Formula & Space group & System & Theory & Remark & Result \\
\hline
YWN$_3$ & P2$_1$/m & $\mathrm{W_{Y}}$ center & hybrid DFT (HSE06) & - & (3+/2+) thermodynamic transition level above the valence band edge 1.30 eV; (3+/2+) thermodynamic transition level below the conduction band edge 1.09 eV; (2+/+) thermodynamic transition level above the valence band edge 1.65 eV; (2+/+) thermodynamic transition level below the conduction band edge 0.74 eV; (+/0) thermodynamic transition level above the valence band edge 2.16 eV; (+/0) thermodynamic transition level below the conduction band edge 0.22 eV \\
BaAgScS$_3$ & Pnma & $\mathrm{Ag_{Ba}}$ center, in the growth regime where the defect forms most readily & r²SCAN with HSE06 band edges & - & defect formation energy ΔH$_D$,q (q = +1, E$_F$ = E$_V$) 1.71 eV; defect formation energy ΔH$_D$,q (q = 0, E$_F$ = E$_V$) 1.20 eV; defect formation energy ΔH$_D$,q (q = -1, E$_F$ = E$_V$) 1.24 eV \\
(101) Sr$_5$Si$_3$ surface & I4/mcm & terminated by a half-occupied layer of Sr over Sr and Si & DFT (r2SCAN) & - & electron work function 2.54 eV \\
BaMgBiF & P4/nmm & O on Bi's site & r²SCAN+rVV10 with HSE06 band edges & - & (+/0) thermodynamic transition level above the valence band edge 1.25 eV; (+/0) thermodynamic transition level below the conduction band edge 0.24 eV \\
PbTi$_3$O$_7$ & P2$_1$/m & $\mathrm{Mn_{Ti}}$ center, 2e Wyckoff site, (x, y, z) = (0.55, 0.25, 0.9) & r²SCAN with HSE06 band edges & - & ZPL energy for hole capture by the -1 charge state 1.82 eV; Franck–Condon relaxation energy on hole trapping by the -1 charge state 1.18 eV; mean phonon energy of the q → q + 1 hole-capture transition with q = -1 63 meV; S (Huang–Rhys, lower bound) for h⁺ capture at q = -1 18.8; classical energy barrier for hole capture by multiphonon emission at charge -1 0.09 eV \\
CaB4S7 & Pmn21 & Cl on S's site, site 4b at 0.12 0.33 0.47 & r²SCAN with HSE06 band edges & - & ZPL energy for hole capture by the 0 charge state 2.69 eV; Franck–Condon relaxation energy on hole trapping by the 0 charge state 1.10 eV; mean phonon energy of the q → q + 1 hole-capture transition with q = 0 44 meV; S (Huang–Rhys, lower bound) for h⁺ capture at q = 0 24.8; classical energy barrier for hole capture by multiphonon emission at charge 0 0.58 eV; peak photon energy emitted if hole capture by the 0 charge state is radiative 1.59 eV \\
(100) Ca$_4$Ir$_8$As$_7$ surface & P2$_1$/m & terminated by a half-occupied layer of Ca over As & DFT (r2SCAN) & - & mean specific surface energy 1.05 J/m^2; mean tensile surface stress τ (in-plane average) 0.7 N/m \\
(11$\bar{2}$0) Zr$_6$FeZn$_2$ surface & P$\bar{6}$2m & terminated by 2 Zr over FeZn$_2$ & DFT (r2SCAN) & - & electron work function 3.30 eV \\
Sr$_2$Zr$_7$O$_{16}$ & R$\bar{3}$ & $\mathrm{Li_{Sr}}$ center & r²SCAN with HSE06 band edges & - & (2+/+) thermodynamic transition level above the valence band edge 0.98 eV; (2+/+) thermodynamic transition level below the conduction band edge 4.68 eV; (+/-) thermodynamic transition level above the valence band edge 1.31 eV; (+/-) thermodynamic transition level below the conduction band edge 4.36 eV \\
Ca$_2$Pd$_5$Cu$_2$In & P4/mbm & Sn in dilute solid solution & DFT (r2SCAN) & it replaces In; with a chemical potential of -0.93 eV for the replaced atom & enthalpy of dissolution of the solute from its elemental form -1.03 eV \\
CuHg2AlS4 & I-4 & Cu vacancy, in the growth that favours it most & r²SCAN with HSE06 band edges & - & formation energy with the Fermi level at midgap 0.30 eV \\
(100) La$_5$Pd$_2$O$_{12}$ surface & C2/m & terminated by 4 O over 2 La & DFT (r2SCAN) & - & electron work function 6.17 eV \\
(001) SnGe$_3$Te$_4$ surface & Pmmm & terminated by a half-occupied layer of SnTe over GeTe & r²SCAN+rVV10 & - & surface energy σ 0.45 J/m^2 \\
Sc5S6 & C2/m & dilute Ga solute & DFT (r2SCAN) & it replaces S; with a chemical potential of -3.11 eV for the replaced atom & enthalpy of dissolution of the solute from its elemental form 0.86 eV \\
(10$\bar{1}$0) La$_3$AlVS$_7$ surface & P6$_3$ & terminated by S over S and La, from the bulk band edges & hybrid DFT (HSE06) & - & ionization potential (IP) 5.51 eV \\
(110) L12 HfAl$_3$ surface & - & terminated by a half-occupied layer of HfAl over 2 Al & DFT (r2SCAN) & - & electron work function 4.08 eV \\